DFT results

r2SCAN+D3(BJ)-ATM+SOC predicts that YScAsTe (space group Cm) (remark: doubtful: it includes the strain energy of another functional's geometry) has a formation enthalpy of -1.7 eV per atom. rev-vdW-DF2 gives a gold-on-molybdenum substitution (AuMo) in α-MoO3 (space group Pnma) (12.5% Au) a net spin magnetization integrated over the cell of 0.997 Bohr magnetons and a maximum local spin moment of 0.657 Bohr magnetons. r2SCAN+rVV10 predicts that neutral interstitial manganese (Mn_i) in La2Zn3MnGe4 (space group P-4m2) (30-atom cell, from the pure elements) (remark: doubtful: it includes the strain energy of another functional's geometry) has a formation enthalpy of 2.1 eV. OFR2 gives Sc3Au4 (space group I4/mmm) (remark: doubtful: the average over energy may be far from the value at the Fermi level itself, and can even change the other way) a D(E) averaged from about 0.4 eV below to about 0.4 eV above E_F of 0.683 states/eV per atom. PBEsol predicts that the (001) surface of La2AsSe (space group I41/amd) (6.1 Å film) has a surface formation energy of 0.7 J/m2. TASK gives a bismuth-on-germanium substitution (BiGe) in Zn2GeSiN4 (space group I-4) (1 in 4) a net spin magnetization integrated over the cell of 0.994 Bohr magnetons and a maximum local spin moment of 0.180 Bohr magnetons. SevenNet-0 (machine-learned potential) predicts that a neutral Ga vacancy in YRu2Ga2C (space group P4/mmm) (24-atom cell, from the pure elements) has a formation enthalpy of 1.5 eV. HSE06 gives the (100) surface plane of K2PtSb2 (space group Cmcm) (13.8 Å film) a VBM depth below vacuum of 3.4 eV.